First-principles data

Crystal & Case & Functional & Remark & ⁹¹Zr quadrupole coupling constant C$_{Q}$ [MHz] & Quadrupole asymmetry parameter \\
\hline
m-ZrO$_{2}$ & complex of tantalum replacing zirconium and scandium replacing zirconium, charge -1, spin 1/2, about C1 symmetry, nucleus: Zr with 7 O at 2.05 to 2.28 Å, 3.45 Å from the atom with the most spin & HSE06 & not checked against measurements & -23.2 & 0.14 \\